Compound & Symmetry & System & Functional & Remark & Result \\
\hline
ZrSiO4 & I41/amd & Mo on Zr's site & DD-RSH-CAM & less sure for a partly filled d or f shell & transition level above valence band (+2/+1) 2.11 eV; transition level below conduction band (+2/+1) 5.88 eV; transition level above valence band (+1/0) 3.47 eV; transition level below conduction band (+1/0) 4.53 eV; transition level above valence band (0/-1) 4.85 eV; transition level below conduction band (0/-1) 3.15 eV \\
clean AlAs(110) & - & neutral Be atom on Al's site, 1.36 nm² cell & r2SCAN+rVV10 & this method missed its lab check; may include the trapping of the dopant's carrier & segregation energy from the sixth atomic layer to the top atomic layer (negative if favourable) -0.43 eV; segregation energy from the sixth atomic layer to the second atomic layer (negative if favourable) -0.14 eV; segregation energy from the sixth atomic layer to the third atomic layer (negative if favourable) -0.04 eV; segregation energy from the sixth atomic layer to the fourth atomic layer (negative if favourable) -0.02 eV \\